First-principles data

1. ramsdellite-type TiO$_2$, (100)-oriented surface, 18.8 Å thick: HSE03 ionization energy 8.90 eV; vs experiment: TiO2 (anatase, I41/amd): ionisation energy 7.3 eV (valence band maximum relative to vacuum)
2. PtOF$_2$, two-dimensional (2D) nanosheet: r²SCAN+D3(BJ)-ATM ionization energy 9.30 eV